Computed values

Formula & Symmetry & System & Theory & Result \\
\hline
Y2MnFeO6 & P21/c, #14 & temperature: 300, grain: 50 & Boltzmann equation in r2SCAN+U & mean phonon Γ/ω at 300 K (r2SCAN+U BTE) 2.21 %; wave-like tunneling fraction of the lattice thermal conductivity at 300 K from the Boltzmann transport equation with r2SCAN+U 9.98 % \\
K2NaMnO4 & P21/m & temperature: 300 & Boltzmann equation in r2SCAN+U & mean phonon Γ/ω at 300 K (r2SCAN+U BTE) 11.35 % \\